We ran r²SCAN on orthorhombic Li3SbTe4 (space group Amm2, #38) and found that its density of states within about 0.4 eV of the Fermi level is 0.213 states/eV per atom.
When CsCl-type MnPt is calculated with PBE, the density of states within about 0.4 eV of the Fermi level is 0.524 states/eV per atom and the largest spin moment on one atom is 3.542 μB. As measured, MnPt (P4/mmm) has an ordered moment of 4.3 μB (for Mn, neutron diffraction).
When monoclinic NbReS2Te2 (space group Pm, #6) is calculated with PBE, the density of states within about 0.4 eV of the Fermi level is 0.450 states/eV per atom.
We ran PBEsol on orthorhombic Pt2Si3Ta (space group Pmc21, #26) and found that its density of states within about 0.4 eV of the Fermi level is 0.288 states/eV per atom.
We ran PBE on trigonal ReS2Se2Sn (space group P3m1, #156) and found that its density of states within about 0.4 eV of the Fermi level is 0.475 states/eV per atom.
When gamma′-Fe4N (space group Pm-3m, #221) (ferromagnetic order) is calculated with rSCAN, the density of states within about 0.4 eV of the Fermi level is 0.687 states/eV per atom, the spin polarisation near the Fermi level is -73.95 % and the largest spin moment on one atom is 3.042 μB. As measured, Fe4N (Pm-3m) has an ordered moment of 2 μB (for Fe, face-centre site).
When hexagonal Ge6Hf3Mn3Y (space group P6mm, #183) is calculated with PBEsol, the density of states within about 0.4 eV of the Fermi level is 0.636 states/eV per atom, the spin polarisation near the Fermi level is -0.54 % and the largest spin moment on one atom is 1.993 μB.
We ran PBE on orthorhombic Cu7MnSb4 (space group Amm2, #38) (ε_[001] = -1%, uniaxial) and found that its density of states within about 0.4 eV of the Fermi level is 0.396 states/eV per atom, its spin polarisation near the Fermi level is -15.15 %, its largest spin moment on one atom is 3.139 μB, its energy relative to the unstrained cell is 0.523 meV/atom and its uniaxial stress, positive in tension is -0.963 GPa.
When trigonal AgCoGa (space group P3m1, #156) (ferromagnetic (0001) planes stacked antiferromagnetically) is calculated with vdW-DF-cx, the density of states within about 0.4 eV of the Fermi level is 0.866 states/eV per atom, the largest spin moment on one atom is 1.009 μB and the energy relative to the ferromagnetic start is 5.79 meV per Co atom.
We ran PW91 on tetragonal CaO9Pb2Ta3 (space group P4/mmm, #123) and found that its density of states within about 0.4 eV of the Fermi level is 0.356 states/eV per atom.
When tetragonal Cu4GaO8V (space group I-4m2, #119) is calculated with AM05, the density of states within about 0.4 eV of the Fermi level is 0.420 states/eV per atom, the spin polarisation near the Fermi level is -14.50 % and the largest spin moment on one atom is 0.378 μB.
When orthorhombic Pb4STe3 (space group Cmmm, #65) is calculated with r2SCAN+rVV10, the density of states within about 0.4 eV of the Fermi level is 0.244 states/eV per atom.
We ran PBEsol on TaNb7P8 (space group Fmm2) and found that its density of states within about 0.4 eV of the Fermi level is 0.281 states/eV per atom.
We ran r2SCAN+rVV10 on LiMn2O3 (space group C2/c) (remark: not the ground state) and found that its density of states within about 0.4 eV of the Fermi level is 0.259 states/eV per atom, its spin polarisation near the Fermi level is 99.03 % and its largest spin moment on one atom is 3.882 μB.
We ran LDA on monoclinic Se8Sn3Ta (space group P2/m, #10) and found that its density of states within about 0.4 eV of the Fermi level is 0.237 states/eV per atom.
We ran PBE on orthorhombic Co3Pd (space group Imm2, #44) (ferromagnetic order) and found that its density of states within about 0.4 eV of the Fermi level is 0.942 states/eV per atom, its spin polarisation near the Fermi level is -67.14 % and its largest spin moment on one atom is 1.794 μB.